First-principles data

Within mBEEF, Ag$_2$ZrCl$_6$ [#148] is found to have a theoretical energy gap of 2.9 eV.

Hg substituting for Zn (site 4 of 4) in Cd2Zn4SSe5 [Cm] (1 in 12) was studied in PET-MAD-S 1.6 (machine-learned potential), where its substitution energy E$_{sub}$ equals 1.4 eV.